DFT results

We ran PBEsol ΔSCF on r²SCAN+rVV10 geometries on a surface Cu atom (bonded to 9 Cu, and to O of the adsorbate; 0.1 Å above the adsorbate-free surface's top heavy atom; one of 2 alike) beside intact adsorbed NO2 on bare Cu(111) (coverage 1.14 per nm²) and found that its Cu 2p3/2 core-level binding energy relative to E_F (calibrated against one experimental peak) is 932.55 eV and its copper 2p3/2 core-electron binding energy shift (ΔCEBE) from the same level in the substrate is -0.26 eV.